Simulation summary

We ran rev-vdW-DF2//r2SCAN+rVV10 on the reaction Al(iBu)3 → C12H26Al* + H* (by C-H scission; Al(iBu)3 = triisobutylaluminium) on clean W(110) (1.48 nm² cell) (remark: r2SCAN+rVV10 missed its lab check on barriers) and found that its activation barrier (from the adsorbed state) is 0.39 eV and its transition-state energy (relative to the separated reactants) is -2.20 eV.

We ran optB88-vdW//rev-vdW-DF2 on Mo(CH2CHCH2)Cp(CO)2 adsorbed on Mo(110) precovered with 2.9 CH2CHCH2 per nm² (1.75 nm² cell) (remark: the same calculation in rev-vdW-DF2 missed its lab check on clean surfaces; the layer rearranges into a higher form than its reference, and a lower one may exist; an adsorbed state may be short-lived; the search may have missed a lower arrangement of the layer) and found that its adsorption energy (negative if bound) is -2.46 eV.